First-principles data

- oxygen interstitial close to the amorphous Al2O3/amorphous InGa3Zn2O8 interface, charge-dependent bonding (+1: 1 Al + 1 O, -2: 4 Al), 3.6 Å within a-Al2O3 from interface 1: r²SCAN (remark: one site in one model; shallow levels aren't counted) stable defect charge at E_F − E_V = 0, with E_V that of a-InGa3Zn2O8 1 e, thermodynamically stable charge state for E_F at the a-InGa3Zn2O8 CBM -2 e
- Zn_Hf near the a-HfO2/a-InGa3Zn2O8 interface, site in the amorphous HfO2 film, 2.5 Å off interface 2, CN = 6 (O): r²SCAN (remark: one site in one model; shallow levels aren't counted; includes a wider rearrangement of the stack) stable defect charge at E_F − E_V = 0, with E_V that of a-InGa3Zn2O8 3 e, thermodynamically stable charge state for E_F at the a-InGa3Zn2O8 CBM -2 e